{"formula": "Ca3AuAl3Ge2", "sg": "P31m", "case": "neutral Al vacancy, 27-atom cell", "xc": "r²SCAN", "density of states within about 0.4 eV of the Fermi level [states/eV per atom]": 0.252}
{"formula": "Fe3Co2Pt3Ni4", "sg": "Pmm2", "case": "Pd_Ni defect (next to 4 Fe, 2 Ni and 6 Pt), 1 in every 16 substituted", "xc": "GAM", "density of states within about 0.4 eV of the Fermi level [states/eV per atom]": 0.779, "spin polarisation near the Fermi level [%]": -61.61, "net spin moment of the cell [μB]": 67.04, "largest spin moment on one atom [μB]": 3.233}
{"formula": "Y4AuCu2Zn", "sg": "R-3m", "case": "Cd_Au defect, 1 in every 4 substituted", "xc": "r²SCAN", "density of states within about 0.4 eV of the Fermi level [states/eV per atom]": 0.659}
{"formula": "Co7Pd", "sg": "P-6m2", "xc": "r²SCAN", "density of states within about 0.4 eV of the Fermi level [states/eV per atom]": 0.776, "spin polarisation near the Fermi level [%]": -68.21, "largest spin moment on one atom [μB]": 1.965}
{"formula": "Sr2Zn4Ga3Ge", "sg": "C222", "case": "V_Zn (q = 0) defect (site 2 of 3), 30 atoms per supercell", "xc": "r2SCAN+SOC", "density of states within about 0.4 eV of the Fermi level [states/eV per atom]": 0.372}
{"formula": "Nb12CS15", "sg": "Pm", "xc": "GGA-PBEsol", "density of states within about 0.4 eV of the Fermi level [states/eV per atom]": 0.403}
{"formula": "Ba3TaSn2O9", "sg": "P4/mmm", "case": "F_O defect (site 4 of 4), 1 in every 18 substituted", "xc": "r²SCAN", "density of states within about 0.4 eV of the Fermi level [states/eV per atom]": 0.120}
{"formula": "Ta4Sn8Pt4PSe31", "sg": "P3m1", "xc": "r²SCAN", "density of states within about 0.4 eV of the Fermi level [states/eV per atom]": 0.246}
{"formula": "Ba3SrAg", "sg": "Pm-3m", "case": "Pd_Ag defect, dopant: Pd, 25%", "xc": "TPSS", "density of states within about 0.4 eV of the Fermi level [states/eV per atom]": 1.141}
{"formula": "Rh7In", "sg": "Fm-3m", "case": "Ag substituting for In, 1 in 4", "xc": "MS0", "density of states within about 0.4 eV of the Fermi level [states/eV per atom]": 1.018}
{"formula": "Sc4As3Te", "sg": "Cmmm", "case": "S_Te defect, 1 in every 4 substituted", "xc": "rev-vdW-DF2", "density of states within about 0.4 eV of the Fermi level [states/eV per atom]": 0.301}
{"formula": "In4GeS3", "sg": "I4/mmm", "xc": "r2SCAN+SOC", "remark": "doubtful", "density of states within about 0.4 eV of the Fermi level [states/eV per atom]": 0.242}
{"formula": "ScRu6P4", "sg": "P-6m2", "case": "neutral Ru vacancy (11-fold site), 33-atom cell", "xc": "HSE", "density of states within about 0.4 eV of the Fermi level [states/eV per atom]": 0.345}
{"formula": "SrCuO2", "sg": "Cmcm", "xc": "LDA", "density of states within about 0.4 eV of the Fermi level [states/eV per atom]": 0.177}
{"formula": "Y5Ga2Sn", "sg": "Fmmm", "xc": "HSE", "density of states within about 0.4 eV of the Fermi level [states/eV per atom]": 0.710}
{"formula": "Pt2Te3", "sg": "C2/m", "case": "W_Pt defect (next to 3 Pt and 3 Te), 1 in every 12 substituted", "xc": "HSE", "density of states within about 0.4 eV of the Fermi level [states/eV per atom]": 0.251}